[RPBE//rev-vdW-DF2] the reaction Ru(acac)3* → Ru(CH3C(O)CHC(CH2)O)(acac)2* + H* on Ru(0001) precovered with 1.3 acac per nm², 1.59 nm² cell, acac: acetylacetonate: energy of the transition state less that on the clean surface, both relative to the gas = 1.13 eV
[optB88-vdW//rev-vdW-DF2] reaction CH3CH2OH* + F* → CH3CH2O* + HF* on Mo(110) precovered with 10.7 F per nm², 1.12 nm² cell (remark: the same calculation in rev-vdW-DF2 missed its lab check on clean surfaces' barriers; the layer has a lower arrangement that the search missed): energy of the transition state less that on the clean surface, both relative to the gas = 0.28 eV
[rev-vdW-DF2] H2(a) → 2 H(a) over Ir(111) predosed with O to 9.7 atoms/nm², 1.03 nm² cell (remark: this method missed its lab check on clean surfaces' barriers; the barrier may be too high, as the path starts above the reactants' lowest state; a stray imaginary mode, so a lower structure may lie near; the layer rearranges into a higher form than its reference, and a lower one may exist; the search may have missed a lower arrangement of the layer; DFT didn't follow the whole path; the clean surface's value is doubtful): energy of the transition state less that on the clean surface, both relative to the gas = 0.35 eV
[rev-vdW-DF2] reaction Rh(acac)(CO)2* → Rh(acac)(CO)* + CO* on Rh(111) precovered with 10.2 Si per nm², 1.57 nm² cell, acac: acetylacetonate (remark: this method missed its lab check on clean surfaces' barriers; it binds differently on the clean surface): energy of the transition state less that on the clean surface, both relative to the gas = 0.87 eV
[r2SCAN+rVV10//rev-vdW-DF2] SiH4* → SiH3* + H* on O-precovered, Si-terminated tetragonal MoSi2(112) (7.3 O/nm²), 1.24 nm² cell (remark: the same calculation in rev-vdW-DF2 missed its lab check on clean surfaces' barriers; the layer has a lower arrangement that the search missed; the surface itself rearranges; counts from the reactant's rearranged layer; may include a further rebuilding of the surface; it binds differently on the clean surface): energy of the transition state less that on the clean surface, both relative to the gas = 0.33 eV
[rev-vdW-DF2] reaction H2* → 2 H* on Si-terminated C54-TiSi2(111) precovered with 8.8 Si per nm², 1.36 nm² cell (remark: this method missed its lab check on clean surfaces' barriers; DFT didn't follow the whole path; it binds differently on the clean surface): energy of the transition state less that on the clean surface, both relative to the gas = 0.59 eV
[optB88-vdW//rev-vdW-DF2] reaction HCl* → Cl* + H* on Al-terminated θ-CuAl2(001) precovered with 5.5 Cl per nm², 1.46 nm² cell (remark: the same calculation in rev-vdW-DF2 missed its lab check on clean surfaces' barriers; the clean surface's value is doubtful): energy of the transition state less that on the clean surface, both relative to the gas = 0.14 eV
[optB88-vdW//rev-vdW-DF2] surface reaction SiH4(ads) → SiH3(ads) + H(ads) on Co/Si-terminated CoSi(100) initially covered with 8.5 Cl adatoms per nm², 1.17 nm² cell (remark: the same calculation in rev-vdW-DF2 missed its lab check on clean surfaces' barriers; the surface itself rearranges; it binds differently on the clean surface; the clean surface's value is doubtful): energy of the transition state less that on the clean surface, both relative to the gas = 1.69 eV